- Y5Pt3 in P6_3/mcm, No. 193, (0001)-oriented surface, top layer Y3Pt3, then 2 Y: r2SCAN workfunction 3.3 eV